compound	space group	case	method	remark	result
CaZrP	P4/nmm	-	PET-OMAD-S (machine-learned potential)	-	lowest optical phonon at the zone centre (negative if imaginary) 138.5 cm⁻¹
NbTiHf2Si8	Pm	neutral point defect V_Si (site 4 of 8), 24-atom simulation cell	r2SCAN	-	mean outward shift of the defect site's first shell of neighbours -0.011 Å; largest shift of a host atom 0.109 Å
Zn2GeSe4	I-42d	-	PBEsol	-	mean electron effective mass 0.31 m_e
NbAsTe	C2/m	W substituting for Nb, 1 in 10	PET-MAD-S 1.6 (machine-learned potential)	-	substitution energy 2.13 eV
RaMoF6	R-3m	-	HSE06	-	largest spin moment on one atom 1.727 μB
wolframite-type ScTaO4	P2/c	Hf substituting for Ta, 1 in 4	DD-RSH-CAM	-	theoretical widest gap near the Fermi level 5.258 eV; net spin moment of the cell 1 μB; largest spin moment on one atom 0.448 μB
Zn4Ir2Ru2Sc3Mg	Cm	-	r2SCAN	-	volume 15.6 Å³/atom
PtPdAgAl	P4mm	-	HISS	-	density of states within about 0.4 eV of the Fermi level 0.213 states/eV per atom
fluorite-type In2Pt	-	point defect Sn_Pt, with 25% tin	optB88-vdW	-	density of states within about 0.4 eV of the Fermi level 0.339 states/eV per atom
HCrO2	Cc	neutral point defect V_O (site 1 of 2), 32-atom cell, chemical potentials of the pure elements	r2SCAN	-	formation energy 4.46 eV
(1 1 0)-oriented WNbTa4 surface	P4/mmm	9.2 Å thick layer	HSE06	doubtful	density of states within about 0.2 eV of the Fermi level 0.709 states/eV per atom
Na4K3CsSe2Te2	I4mm	-	PBEsol	-	theoretical band gap 1.96 eV
Hg3Zn5Te8	Cm	neutral Hg vacancy (site 2 of 2), 32-atom cell, from the pure elements	r2SCAN+SOC	doubtful: it includes the strain energy of another functional's geometry	formation energy 1.47 eV
Al4As3Sb	I212121	S substituting for Sb, 1 in 4	HSE06	-	theoretical widest gap near the Fermi level 1.499 eV; theoretical gap between filled and empty levels 0.000 eV
Al5Se8	F-43m	-	LDA	-	density of states within about 0.4 eV of the Fermi level 0.443 states/eV per atom
Sn2GeSi3N8	R3m	-	PBEsol	-	theoretical widest gap near the Fermi level 1.451 eV; theoretical gap between filled and empty levels 1.451 eV
Nb2V2CN3	P3m1	(11-20) surface, 5.8 Å film	r2SCAN+D3(BJ)	-	net magnetic moment 0.38 μB/atom
(1 1 0)-oriented PtFeMnTi surface	F-43m	4.2 Å thick layer	optPBE-vdW	doubtful	work function 4.50 eV
GaNi4Zr	F-43m	-	LDA	-	density of states within about 0.4 eV of the Fermi level 0.832 states/eV per atom
(0 0 1)-oriented Pd4LaGe2 surface	P4_2/mnm	7.9 Å thick layer	PET-OMat-S (machine-learned potential)	-	surface energy 1.22 J/m2
(1 1 0)-oriented ZnBeS2 surface	I-42d	3.6 Å thick layer	r2SCAN	-	surface energy 0.47 J/m2
(1 0 0)-oriented InPt5 surface	C2/m	9.2 Å thick layer	HSEsol	-	density of states within about 0.2 eV of the Fermi level 0.711 states/eV per atom
PtFeSc2	P4/mmm	-	r2SCAN	-	formation energy -0.65 eV/atom
Cu2ScSi2	I4/mmm	point defect Ti_Sc, 1 of 5 replaced	r2SCAN	-	lattice constant a 3.771 Å; lattice constant c 10.06 Å; mean distance from the doped site to its 16 nearest neighbours 3.012 Å; change in volume per atom -1.441 %